DFT results

Compound, Case, Functional, Remark, Result
fluorine-passivated germanium (001) surface with 2×1 periodicity, "reaction H2(g) + F* → H* + HF(g) (exchange with a surface group; the two bonds swap partners) at a surface Ge atom, lateral cell area of 2.56 nm²", transition-state theory on HSE06-D3(BJ)//r2SCAN+rVV10, not checked against measurements, "log10 of the rate of crossing the barrier in s⁻¹ (from the gas at 1 Torr, per free site, 300 °C) -8.8; log10 of the rate of crossing the barrier in s⁻¹ (from the gas at 1 Torr, per free site, 400 °C) -6.8; log10 of the rate of crossing the barrier in s⁻¹ (from the gas at 1 Torr, per free site, 500 °C) -5.4"
SiO2(101) (α-cristobalite) with 4.9 F nm⁻², "ligand transfer F* + HfCl4 → Cl* + HfFCl3, which hands Cl to a top Si atom (originally bonded to 3 O and 1 F), A = 1.63 nm² per surface cell", transition-state theory on HSE06-D3(BJ)//r2SCAN+rVV10, r2SCAN+rVV10 missed its lab check on barriers; a higher saddle may lie on the way, "log10 of the rate of crossing the barrier in s⁻¹ (from the gas at 1 Torr, per free site, 150 °C) -7.2; log10 of the rate of crossing the barrier in s⁻¹ (from the gas at 1 Torr, per free site, 250 °C) -5.8; log10 of the rate of crossing the barrier in s⁻¹ (from the gas at 1 Torr, per free site, 350 °C) -4.9; log10 of the rate constant of crossing the barrier in s⁻¹ (from the adsorbed state, 150 °C) -0.7; log10 of the rate constant of crossing the barrier in s⁻¹ (from the adsorbed state, 250 °C) 1.6; log10 of the rate constant of crossing the barrier in s⁻¹ (from the adsorbed state, 350 °C) 3.2"
clean bixbyite-type In2O3(111), "etch step CCl4(g) → CCl3 (near the surface, with no covalent bond to it) + Cl (on 2 In), where the CCl3 is held as a cation (CCl4 breaking its C-Cl bond), 1.78 nm² slab model", transition-state theory on r2SCAN+rVV10, not checked against measurements, "log10 of the rate of crossing the barrier in s⁻¹ (from the gas at 1 Torr, per free site, 250 °C) 4.0; log10 of the rate of crossing the barrier in s⁻¹ (from the gas at 1 Torr, per free site, 600 °C) 3.4; log10 of the rate constant of crossing the barrier in s⁻¹ (from the adsorbed state, 25 °C) 2.4; log10 of the rate constant of crossing the barrier in s⁻¹ (from the adsorbed state, 250 °C) 6.9; log10 of the rate constant of crossing the barrier in s⁻¹ (from the adsorbed state, 600 °C) 9.4"
"Si(100)-(2×1), with one H on each dimer atom", "etch step (*Si)2(*SiH)Si• + NF3(g) → (*Si)2(*SiH)SiF + NF2(g) (the dangling bond taking F from NF3), 1.18 nm² cell", transition-state theory on rev-vdW-DF2//r2SCAN+rVV10, r2SCAN+rVV10 missed its lab check on barriers; semilocal DFT tends to lower or remove radicals' barriers, "log10 of the rate of crossing the barrier in s⁻¹ (from the gas at 1 Torr, per free site, 25 °C) 4.5; log10 of the rate of crossing the barrier in s⁻¹ (from the gas at 1 Torr, per free site, 250 °C) 4.0; log10 of the rate of crossing the barrier in s⁻¹ (from the gas at 1 Torr, per free site, 600 °C) 3.9"
clean (2×2)-reconstructed GaN(0001) with gallium adatoms, "reaction SiH2Cl2(g) → SiH2Cl* + Cl* (dissociative adsorption; SiH2Cl goes to the Ga adatom and Cl to the Ga rest atom) at an adatom and the nearest rest atom (bare Ga and bare Ga), lateral cell area of 1.05 nm²", transition-state theory on r2SCAN+rVV10, this method missed its lab check on barriers, "log10 of the rate of crossing the barrier in s⁻¹ (from the gas at 1 Torr, per free site, 700 °C) 3.8; log10 of the rate of crossing the barrier in s⁻¹ (from the gas at 1 Torr, per free site, 900 °C) 3.4; log10 of the rate of crossing the barrier in s⁻¹ (from the gas at 1 Torr, per free site, 1100 °C) 3.2; log10 of the rate constant of crossing the barrier in s⁻¹ (from the adsorbed state, 700 °C) 11.9; log10 of the rate constant of crossing the barrier in s⁻¹ (from the adsorbed state, 900 °C) 12.0; log10 of the rate constant of crossing the barrier in s⁻¹ (from the adsorbed state, 1100 °C) 12.0"
"4H-SiC(0001), with one H on each top Si atom", "etch step (*C)3Si• + CF4(g) → (*C)3SiF + CF3(g) (the dangling bond taking F from CF4), 0.98 nm² cell", transition-state theory on HSE06-D3(BJ)//r2SCAN+rVV10, this method missed its lab check on barriers; on the hexagonally stacked one of this polytype's two terraces; semilocal DFT tends to lower or remove radicals' barriers, "log10 of the rate of crossing the barrier in s⁻¹ (from the gas at 1 Torr, per free site, 25 °C) -16.9; log10 of the rate of crossing the barrier in s⁻¹ (from the gas at 1 Torr, per free site, 250 °C) -8.2; log10 of the rate of crossing the barrier in s⁻¹ (from the gas at 1 Torr, per free site, 600 °C) -3.3; log10 of the rate constant of crossing the barrier in s⁻¹ (from the adsorbed state, 25 °C) -8.7"
clean GaAs(110), "reaction As(CH3)3(g) → As(CH3)2* + CH3* (dissociative adsorption; As(CH3)2 goes to the As atom and CH3 to the Ga atom) at two bonded surface atoms (bare Ga and bare As), 1.35 nm² cell", transition-state theory on RPBE//r2SCAN+rVV10, r2SCAN+rVV10 missed its lab check on barriers; a higher saddle may lie on the way; a lower path may exist, "log10 of the rate of crossing the barrier in s⁻¹ (from the gas at 1 Torr, per free site, 400 °C) -15.5; log10 of the rate of crossing the barrier in s⁻¹ (from the gas at 1 Torr, per free site, 550 °C) -12.4; log10 of the rate of crossing the barrier in s⁻¹ (from the gas at 1 Torr, per free site, 700 °C) -10.2"
"β-Si3N4(0001) (NH2: 6.0 nm⁻², NH: 6.0 nm⁻²)", "etch step (*N)2(*NH)HfF + HF(g) → (*N)2HfF2···*NH2 (HF adding across the Hf-N back bond (to *NH); Hf in place of the reacting Si atom; the site also has a dative bond to *NH), 1.50 nm² slab model", transition-state theory on rev-vdW-DF2//r2SCAN+rVV10, r2SCAN+rVV10 missed its lab check on barriers, "log10 of the rate of crossing the barrier in s⁻¹ (from the gas at 1 Torr, per free site, 250 °C) 2.7; log10 of the rate of crossing the barrier in s⁻¹ (from the gas at 1 Torr, per free site, 600 °C) 2.9; log10 of the rate constant of crossing the barrier in s⁻¹ (from the adsorbed state, 25 °C) 0.2; log10 of the rate constant of crossing the barrier in s⁻¹ (from the adsorbed state, 250 °C) 5.9; log10 of the rate constant of crossing the barrier in s⁻¹ (from the adsorbed state, 600 °C) 8.9"
InN(0001) with H background coverage around the reaction site, "reaction SiH2Cl2(g) + NH2* → NH(SiH2Cl)* + HCl(g) (exchange with a surface group; the two bonds swap partners) at a surface In atom, H on 3 of every 4 surface atoms, including a neighbouring In, 1.30 nm² slab cell", transition-state theory on rev-vdW-DF2//r2SCAN+rVV10, not checked against measurements; a higher saddle may lie on the way; the products lie above the transition state; the saddle may be that of another motion; the surface rearranged as it relaxed, "log10 of the rate of crossing the barrier in s⁻¹ (from the gas at 1 Torr, per free site, 400 °C) 2.8; log10 of the rate of crossing the barrier in s⁻¹ (from the gas at 1 Torr, per free site, 550 °C) 2.8; log10 of the rate of crossing the barrier in s⁻¹ (from the gas at 1 Torr, per free site, 700 °C) 2.8; log10 of the rate constant of crossing the barrier in s⁻¹ (from an intermediate, 400 °C) 0.7; log10 of the rate constant of crossing the barrier in s⁻¹ (from an intermediate, 550 °C) 3.1; log10 of the rate constant of crossing the barrier in s⁻¹ (from an intermediate, 700 °C) 4.8"
"hydroxylated MgO(111), with 13.1 bridging OH per nm²", "etch step *Mg + *OH + HF(g) → *Mg-F + H2O(g) (HF turning OH into H2O), 0.91 nm² cell", transition-state theory on HSE06-D3(BJ)//r2SCAN+rVV10, not checked against measurements; the saddle may be that of another motion, "log10 of the rate of crossing the barrier in s⁻¹ (from the gas at 1 Torr, per free site, 250 °C) 0.0; log10 of the rate of crossing the barrier in s⁻¹ (from the gas at 1 Torr, per free site, 600 °C) 1.4; log10 of the rate constant of crossing the barrier in s⁻¹ (from the adsorbed state, 25 °C) -6.6; log10 of the rate constant of crossing the barrier in s⁻¹ (from the adsorbed state, 250 °C) 2.0; log10 of the rate constant of crossing the barrier in s⁻¹ (from the adsorbed state, 600 °C) 6.5"
clean (111)A surface of InP with 2×2 reconstruction, "reaction H2S(g) → SH* + H* (dissociative adsorption; SH goes to the In atom and H to the P atom) at two bonded surface atoms (bare In and bare P), lateral cell area of 1.80 nm²", transition-state theory on ωB97M-V//r2SCAN+rVV10, r2SCAN+rVV10 missed its lab check on barriers, "log10 of the rate of crossing the barrier in s⁻¹ (from the gas at 1 Torr, per free site, 400 °C) 0.2; log10 of the rate of crossing the barrier in s⁻¹ (from the gas at 1 Torr, per free site, 550 °C) 0.7; log10 of the rate of crossing the barrier in s⁻¹ (from the gas at 1 Torr, per free site, 700 °C) 1.1; log10 of the rate constant of crossing the barrier in s⁻¹ (from the adsorbed state, 400 °C) 6.9; log10 of the rate constant of crossing the barrier in s⁻¹ (from the adsorbed state, 550 °C) 7.8; log10 of the rate constant of crossing the barrier in s⁻¹ (from the adsorbed state, 700 °C) 8.4"
amorphous AlOF, "ligand transfer F* + Zn(CH3)2 → CH3* + ZnF(CH3), which hands CH3 to a top Al atom (originally bonded to 4 F and 2 O), 1.39 nm² cell", transition-state theory on ωB97M-V//r2SCAN+rVV10, r2SCAN+rVV10 missed its lab check on barriers; a higher saddle may lie on the way; a lower path may exist; one site of one small amorphous model; the barrier may be largely the molecule's release from another site; the products lie above the transition state; the starting site has a lower form, "log10 of the rate of crossing the barrier in s⁻¹ (from the gas at 1 Torr, per free site, 150 °C) -5.6; log10 of the rate of crossing the barrier in s⁻¹ (from the gas at 1 Torr, per free site, 250 °C) -4.4; log10 of the rate of crossing the barrier in s⁻¹ (from the gas at 1 Torr, per free site, 350 °C) -3.6; log10 of the rate constant of crossing the barrier in s⁻¹ (from the adsorbed state, 150 °C) -1.3; log10 of the rate constant of crossing the barrier in s⁻¹ (from the adsorbed state, 250 °C) 1.2; log10 of the rate constant of crossing the barrier in s⁻¹ (from the adsorbed state, 350 °C) 3.0"
"Si0.5Ge0.5(100) terminated by Si(OH)–Ge(H) dimers, on alternate sides of the row", "etch step (*GeH)(*Si)2Si(OH) + HBr(g) → (*GeH)(*Si)SiBr(OH) + *SiH (HBr breaking the Si-Si back bond), initial-state d(Si–O) = 1.66 Å, d(Si–Si) = 2.35, 2.37 Å, d(Si–Ge) = 2.47 Å, 1.22 nm² surface cell", transition-state theory on r2SCAN+rVV10, this method missed its lab check on barriers; a lower path may exist; one random arrangement of the alloy; other bonds change too, "log10 of the rate of crossing the barrier in s⁻¹ (from the gas at 1 Torr, per free site, 25 °C) -13.3; log10 of the rate of crossing the barrier in s⁻¹ (from the gas at 1 Torr, per free site, 250 °C) -6.4; log10 of the rate of crossing the barrier in s⁻¹ (from the gas at 1 Torr, per free site, 600 °C) -2.7; log10 of the rate constant of crossing the barrier in s⁻¹ (from the adsorbed state, 25 °C) -10.2; log10 of the rate constant of crossing the barrier in s⁻¹ (from the adsorbed state, 250 °C) -0.4; log10 of the rate constant of crossing the barrier in s⁻¹ (from the adsorbed state, 600 °C) 4.9"
"diamond(111), with one H on each top C atom", "etch step (*C)3CH + HF(g) → (*C)3CF + H2(g) (HF replacing H), 0.88 nm² cell", transition-state theory on HSE06-D3(BJ)//r2SCAN+rVV10, r2SCAN+rVV10 missed its lab check on barriers, "log10 of the rate of crossing the barrier in s⁻¹ (from the gas at 1 Torr, per free site, 25 °C) -56.1; log10 of the rate of crossing the barrier in s⁻¹ (from the gas at 1 Torr, per free site, 250 °C) -30.3; log10 of the rate of crossing the barrier in s⁻¹ (from the gas at 1 Torr, per free site, 600 °C) -16.3; log10 of the rate constant of crossing the barrier in s⁻¹ (from the adsorbed state, 25 °C) -49.5"
bare NiAl(110), "etch step CHF3(g) → CHF (on 1 Ni) + 2 F (each on 1 Al) (CHF3 breaking its C-F bond), 0.92 nm² cell", transition-state theory on rev-vdW-DF2//r2SCAN+rVV10, not checked against measurements; its electronic state is in doubt, "log10 of the rate of crossing the barrier in s⁻¹ (from the gas at 1 Torr, per free site, 25 °C) -10.4; log10 of the rate of crossing the barrier in s⁻¹ (from the gas at 1 Torr, per free site, 250 °C) -4.2; log10 of the rate of crossing the barrier in s⁻¹ (from the gas at 1 Torr, per free site, 600 °C) -0.7; log10 of the rate constant of crossing the barrier in s⁻¹ (from the adsorbed state, 25 °C) -2.4; log10 of the rate constant of crossing the barrier in s⁻¹ (from the adsorbed state, 250 °C) 4.4"
GaAs(110) surface without adsorbates, "reaction AsH3(g) → AsH2* + H* (dissociative adsorption; AsH2 goes to the Al atom and H to the As atom) at two bonded surface atoms (bare Al and bare As), lateral cell area of 1.35 nm²", transition-state theory on ωB97M-V//r2SCAN+rVV10, r2SCAN+rVV10 missed its lab check on barriers; a higher saddle may lie on the way, "log10 of the rate of crossing the barrier in s⁻¹ (from the gas at 1 Torr, per free site, 400 °C) -2.0; log10 of the rate of crossing the barrier in s⁻¹ (from the gas at 1 Torr, per free site, 550 °C) -1.0; log10 of the rate of crossing the barrier in s⁻¹ (from the gas at 1 Torr, per free site, 700 °C) -0.4; log10 of the rate constant of crossing the barrier in s⁻¹ (from the adsorbed state, 400 °C) 2.7; log10 of the rate constant of crossing the barrier in s⁻¹ (from the adsorbed state, 550 °C) 4.5; log10 of the rate constant of crossing the barrier in s⁻¹ (from the adsorbed state, 700 °C) 5.8"
"Al(111) surface, no adsorbates or surface termination groups", "reaction B2H6 → H* + B2H5* (dissociative adsorption), lateral cell area of 1.10 nm²", transition-state theory on r2SCAN+rVV10, this method missed its lab check on barriers, "log10 of the rate of crossing the barrier in s⁻¹ (from the gas at 1 Torr, per free site, 100 °C) -7.9; log10 of the rate of crossing the barrier in s⁻¹ (from the gas at 1 Torr, per free site, 200 °C) -5.7; log10 of the rate of crossing the barrier in s⁻¹ (from the gas at 1 Torr, per free site, 300 °C) -4.2; log10 of the rate of crossing the barrier in s⁻¹ (from the gas at 1 Torr, per free site, 400 °C) -3.1; log10 of the rate constant of crossing the barrier in s⁻¹ (from the adsorbed state, 100 °C) -0.8; log10 of the rate constant of crossing the barrier in s⁻¹ (from the adsorbed state, 200 °C) 1.9"
clean alpha-Al2O3 (0001), "etch step Br2(g) → Br (on 1 Al) + Br (on 1 O), with the surface's O-Al formed (Br2 breaking its Br-Br bond), 1.37 nm² slab model", transition-state theory on rev-vdW-DF2//r2SCAN+rVV10, not checked against measurements, "log10 of the rate of crossing the barrier in s⁻¹ (from the gas at 1 Torr, per free site, 600 °C) 3.8; log10 of the rate constant of crossing the barrier in s⁻¹ (from the adsorbed state, 25 °C) 5.7; log10 of the rate constant of crossing the barrier in s⁻¹ (from the adsorbed state, 250 °C) 8.6; log10 of the rate constant of crossing the barrier in s⁻¹ (from the adsorbed state, 600 °C) 10.1"
"NH2- and H-covered AlN(10-10), each outermost Al bearing one NH2 and each outermost N one H", "reaction N-AlMe(OiPr)* + NH2 → N-Al(NH2)(OiPr)* + Me (ligand's substitution by a radical; following N-H* + AlMe2(OiPr) → N-AlMe(OiPr)* + CH4; the grafted Al is bonded to one N and one NH2 of the surface), lateral cell area of 0.93 nm²", transition-state theory on RPBE//r2SCAN+rVV10, not checked against measurements, "log10 of the rate of crossing the barrier in s⁻¹ (from the gas at 1 Torr, per free site, 100 °C) -15.7; log10 of the rate of crossing the barrier in s⁻¹ (from the gas at 1 Torr, per free site, 200 °C) -11.8; log10 of the rate of crossing the barrier in s⁻¹ (from the gas at 1 Torr, per free site, 300 °C) -9.3; log10 of the rate of crossing the barrier in s⁻¹ (from the gas at 1 Torr, per free site, 400 °C) -7.5"
"amorphous Si2N2O with surface concentrations [NH2] = 1.7 nm⁻², [OH] = 3.4 nm⁻² and [NH] = 3.4 nm⁻²", "etch step (*O)SiF3 + H2O(g) → *OH + SiF3(OH)(g) (H2O breaking the last Si-O back bond; once the site has reacted with 2 HF; the site also has a dative bond to *NH2), at the Si coordinated before reaction to three F (1.64, 1.64, 1.67 Å), one N (1.74 Å) and one O (1.77 Å), the 1.77 Å bond breaking, 1.18 nm² cell", transition-state theory on HSE06-D3(BJ)//r2SCAN+rVV10, "r2SCAN+rVV10 missed its lab check on barriers; a higher saddle may lie on the way; its edge-sharing tetrahedra may be unusually reactive; one patch of a glass that a learned potential made; one site of one small amorphous model; other bonds change too; the reference surface relaxed to a lower form; the surface is metastable, as it has a lower form", "log10 of the rate of crossing the barrier in s⁻¹ (from the gas at 1 Torr, per free site, 25 °C) -18.8; log10 of the rate of crossing the barrier in s⁻¹ (from the gas at 1 Torr, per free site, 250 °C) -10.0; log10 of the rate of crossing the barrier in s⁻¹ (from the gas at 1 Torr, per free site, 600 °C) -5.3; log10 of the rate constant of crossing the barrier in s⁻¹ (from the adsorbed state, 25 °C) -16.5; log10 of the rate constant of crossing the barrier in s⁻¹ (from the adsorbed state, 250 °C) -4.5; log10 of the rate constant of crossing the barrier in s⁻¹ (from the adsorbed state, 600 °C) 1.8"
a-HfO2 with 6.7 F/nm², "ligand transfer F* + Ga(CH3)3 → CH3* + GaF(CH3)2, which hands CH3 to a top Hf atom (originally bonded to 5 F and 1 O), A = 1.19 nm² per surface cell", transition-state theory on RPBE//r2SCAN+rVV10, "r2SCAN+rVV10 missed its lab check on barriers; a higher saddle may lie on the way; a lower path may exist; one patch of a glass that a learned potential made; the barrier may be largely the molecule's release from another site; the saddle may be that of another motion; the surface is metastable, as it has a lower form", "log10 of the rate of crossing the barrier in s⁻¹ (from the gas at 1 Torr, per free site, 150 °C) -15.3; log10 of the rate of crossing the barrier in s⁻¹ (from the gas at 1 Torr, per free site, 250 °C) -12.3; log10 of the rate of crossing the barrier in s⁻¹ (from the gas at 1 Torr, per free site, 350 °C) -10.3"
bare surface of noncrystalline InGaZnO4, "etch step NF3(g) → F (on 2 Zn) + NF2 (on 1 O) (NF3 breaking its N-F bond), 1.16 nm² slab model", transition-state theory on RPBE//r2SCAN+rVV10, not checked against measurements; one patch of a glass that a learned potential made, "log10 of the rate of crossing the barrier in s⁻¹ (from the gas at 1 Torr, per free site, 25 °C) -5.2; log10 of the rate of crossing the barrier in s⁻¹ (from the gas at 1 Torr, per free site, 250 °C) -2.2; log10 of the rate of crossing the barrier in s⁻¹ (from the gas at 1 Torr, per free site, 600 °C) -0.4"
"hydroxylated anatase TiO2(001), OH_t density = 4.7 nm⁻² (t = terminal)", "reaction OH* + NH3 → NH2* + H2O (surface group's replacement), lateral cell area of 1.28 nm²", transition-state theory on r2SCAN+rVV10, not checked against measurements; a barrierless path may exist; the barrier may be largely the molecule's release from another site; the products lie above the transition state, "log10 of the rate of crossing the barrier in s⁻¹ (from the gas at 1 Torr, per free site, 100 °C) -2.6; log10 of the rate of crossing the barrier in s⁻¹ (from the gas at 1 Torr, per free site, 200 °C) -1.6; log10 of the rate of crossing the barrier in s⁻¹ (from the gas at 1 Torr, per free site, 300 °C) -0.9; log10 of the rate of crossing the barrier in s⁻¹ (from the gas at 1 Torr, per free site, 400 °C) -0.4; log10 of the rate constant of crossing the barrier in s⁻¹ (from the adsorbed state, 100 °C) -2.1; log10 of the rate constant of crossing the barrier in s⁻¹ (from the adsorbed state, 200 °C) 1.1"
bare Cu(111), "reaction SiHMe3 → SiMe3* + H* (dissociative adsorption), 0.88 nm² cell", transition-state theory on rev-vdW-DF2//r2SCAN+rVV10, r2SCAN+rVV10 missed its lab check on barriers, "log10 of the rate of crossing the barrier in s⁻¹ (from the gas at 1 Torr, per free site, 100 °C) 4.6; log10 of the rate of crossing the barrier in s⁻¹ (from the gas at 1 Torr, per free site, 200 °C) 3.9; log10 of the rate of crossing the barrier in s⁻¹ (from the gas at 1 Torr, per free site, 300 °C) 3.4; log10 of the rate of crossing the barrier in s⁻¹ (from the gas at 1 Torr, per free site, 400 °C) 3.2; log10 of the rate constant of crossing the barrier in s⁻¹ (from the adsorbed state, 100 °C) 8.7; log10 of the rate constant of crossing the barrier in s⁻¹ (from the adsorbed state, 200 °C) 9.3"